First-principles data

## CdHgSeTe in P3m1, No. 156
LDA results
calculated E_gap (HOMO-LUMO): 0.000 eV

## ordered In₀.₂₅Ga₀.₇₅Te in P3m1, No. 156, substitutional Si impurity at the Ga site (Si_Ga) (site 1 of 6), 5.56% Si-doped
PBE+D3 results
calculated E_gap (HOMO-LUMO): 0.000 eV

## ScN (scandium nitride) in R3̄m, No. 166, substitutional O impurity at the N site (O_N), 6.25% O doping, +2% biaxial strain in the (111) plane
PBE results
calculated E_gap (HOMO-LUMO): 0.000 eV

## Al₄TeSeS₂ in P3m1, No. 156, substitutional Ge impurity at the Al site (Ge_Al) (site 1 of 4), sublattice concentration 1/16
LDA results
calculated E_gap (HOMO-LUMO): 0.000 eV

## Si in P-1, neutral Si vacancy (site 3 of 4), 32-atom cell
PBEsol results
calculated E_gap (HOMO-LUMO): 0.158 eV

## ordered HgSe₀.₇₅Te₀.₂₅ in P3m1, No. 156, substitutional Bi impurity at the Hg site (Bi_Hg) (site 1 of 4), sublattice concentration 1/16
PBEsol results
calculated E_gap (HOMO-LUMO): 0.000 eV

## ordered Sn₀.₁₂₅Ge₀.₈₇₅ in I4̄2m, No. 121, neutral Sn on the Ge site (Sn_Ge) (site 2 of 3), 32-atom host supercell
PBE results
calculated E_gap (HOMO-LUMO): 0.000 eV

## spinel tin nitride in Fd3̄m, No. 227, neutral Sn-site vacancy (V_Sn) (4-fold site), 28-atom host supercell
mBJ results
calculated E_gap (HOMO-LUMO): 0.346 eV